Task: estimate the PET-OMAD-S (machine-learned potential) result for CsK2Bi (space group Fm-3m) (remark: without LO-TO splitting).
Answer: highest zone-center phonon frequency 104 cm⁻¹

Q: What does PET-OMat-S (machine-learned potential) give for Pt4AgTiCu4 (space group Pmmm, orthorhombic) (at a pressure of 20 GPa) (remark: without LO-TO splitting)?
A: The highest zone-center phonon frequency is 294 cm⁻¹.

Q: What does HISS give for Sn2C9Si (space group P3m1, trigonal) (remark: doubtful: this method may have relaxed the cell to another structure than the given one)?
A: The density of states within about 0.4 eV of the Fermi level is 0.092 states/eV per atom.

Task: estimate the mBEEF result for MoZn3 (space group Pmm2).
Answer: density of states within about 0.2 eV of the Fermi level 0.347 states/eV per atom and mean Fermi velocity 4.380 10⁵ m/s

Q: What does r2SCAN give for Pb4STe3 (space group C2/m)?
A: The formation energy is -0.53 eV per atom.

Q: What does r2SCAN give for BiSbV2O8 (space group P2) (+3% biaxial strain in the (100) plane) (remark: without LO-TO splitting)?
A: The highest zone-center phonon frequency is 902 cm⁻¹.

Task: estimate the PBEsol result for Pb2AlNbO6 (space group P4/mmm).
Answer: hole mass (harmonic mean over directions) 0.441 m_e, shear modulus (Hill average) 104.7 GPa, Young's modulus (Hill average) 264.4 GPa, elastic constant C11 340.5 GPa and elastic constant C12 112.3 GPa

Q: What does HSE06 give for Sn3Ge2Pb7 (space group Cm, monoclinic)?
A: The calculated band gap is 0.00 eV.

Q: What does PET-OMAD-S (machine-learned potential) give for Ca2SnSe3 (space group P-3m1, trigonal)?
A: The bulk modulus is 51 GPa.

Task: estimate the PBEsol result for MnFe2Zn4 (space group R-3m).
Answer: lowest optical phonon at the zone centre (negative if imaginary) 93.43 cm⁻¹

Q: What does LDA give for MoIr4Al5 (space group P4/mmm, tetragonal)?
A: The density of states within about 0.2 eV of the Fermi level is 0.448 states/eV per atom.

Q: What does LDA give for Cs2AgAs (space group Cmcm, orthorhombic)?
A: The calculated band gap is 0.90 eV.

Q: What does M06-SX give for germanium telluride (GeTe) (space group P3m1, trigonal)?
A: The density of states within about 0.4 eV of the Fermi level is 0.066 states/eV per atom.

Task: estimate the PBEsol result for GaAl2N3 (space group I-4m2, tetragonal) (-1% biaxial strain parallel to (001)).
Answer: volume 10.7 Å³ per atom

Q: What does r²SCAN50 give for AlSiCN (space group P3m1, trigonal) (-2.4% biaxial strain parallel to (0001))?
A: The calculated band gap is 6.72 eV.

Task: estimate the PET-OMAD-S (machine-learned potential) result for CsLaSeTe (space group R3m, rhombohedral).
Answer: shear modulus (Hill average) 13.51 GPa, Young's modulus (Hill average) 35.08 GPa, elastic constant C11 46.45 GPa, elastic constant C12 19.45 GPa, elastic constant C13 19.51 GPa and elastic constant C33 51.68 GPa

Task: estimate the LDA result for Mo2PtNi (space group Pmmm, orthorhombic).
Answer: density of states within about 0.2 eV of the Fermi level 0.796 states/eV per atom, mean Fermi velocity 3.726 10⁵ m/s, shear modulus (Hill average) 122.2 GPa, Young's modulus (Hill average) 322.1 GPa, Poisson's ratio (Hill average) 0.318 and longitudinal speed of sound in a polycrystal 5.793 km/s

Task: estimate the r2SCAN result for In2Ga2PSbN2 (space group Pm, monoclinic).
Answer: formation energy -0.05 eV per atom

Task: estimate the PET-MAD-S 1.6 (machine-learned potential) result for HfZr2Al (space group I4/mmm, tetragonal).
Answer: bulk modulus 94 GPa

Task: estimate the TM result for Mg3Hf2 (space group R-3m).
Answer: formation energy 0.04 eV per atom

Task: estimate the r2SCAN result for Sr2AuO2I (space group R-3m).
Answer: volume 24.9 Å³ per atom

Q: What does HSE06 give for L12 TiPd3 (space group Pm-3m, cubic) (+0.75% biaxial strain parallel to (111)) (remark: without LO-TO splitting)?
A: The highest zone-center phonon frequency is 217 cm⁻¹.

Q: What does r2SCAN give for LaAgPt2Zn2 (space group Cccm, orthorhombic) (keeping the LaAgPt2Al2 lattice)?
A: The mean distance to the nearest neighbour is 2.695 Å and the mean distance from the Zn site to its 6 nearest neighbours is 2.596 Å.

Task: estimate the LDA+U result for CsCoO2 (space group P4/nmm, tetragonal) (remark: not the ground state; doubtful: it relaxed to a cell whose proportions differ from the given one's by over 8%).
Answer: volume 16.1 Å³ per atom